1. Ba3Sb2O6 (P-1, #2): r²SCAN D_calc 5.57 g cm⁻³, energy above the convex hull of competing phases -35 meV/atom, E_coh 4.97 eV/atom
2. Th5AsS4 (Immm, #71): PBEsol D_calc 9.70 g cm⁻³, energy above the convex hull of competing phases 10 meV/atom, electronic DOS g(E_F) 0.65 per eV per atom
3. Hf14ZrTcO32 (P1, #1): r²SCAN D_calc 9.60 g cm⁻³, energy above the convex hull of competing phases 17 meV/atom, E_coh 7.65 eV/atom
4. Cu2CdSiSe3S (Cm, #8): r2SCAN+rVV10 D_calc 5.25 g cm⁻³, energy above the convex hull of competing phases 7 meV/atom, E_coh 3.70 eV/atom